r2SCAN+rVV10 run on Co_6/β-Si₃N₄(0001) (bare surface), most stable structure located, not reacted with the substrate (remark: this method missed its lab check; the surface is metastable, as it has a lower form) finished: energy released per atom when isolated adatoms aggregate into the cluster (positive if exothermic) = -0.14 eV, E_bind per atom, free-atom reference (positive = stable) = 4.46 eV, splitting energy into 4-atom + 2-atom adsorbed clusters = -0.31 eV, splitting energy into 3-atom + 3-atom adsorbed clusters = -0.54 eV
r2SCAN ΔSCF on r2SCAN+rVV10 geometries run on α-cristobalite SiO₂(101) with 4.9 Q³ silanols/nm², I atom (in HHfI2S; bonded to Hf; one of 2 alike) of the adsorbed product of the step O-HfI3* + H2S → O-HfI2(SH)* + HI (earlier: HfI4 binds at O-H and loses I as HI), surface concentration Γ = 0.61 nm⁻² (remark: not checked against measurements; the product may have lower forms) finished: I 3d5/2 XPS chemical shift referenced to the I atom bonded to Hf in the free HfI₄ molecule = -1.11 eV, I 3d5/2 CLS in the initial-state approximation, relative to I bonded to Hf in isolated HfI₄ molecules = -0.66 eV, final-state contribution to the I 3d5/2 core-level shift relative to I bonded to Hf in gas-phase HfI₄ = -0.45 eV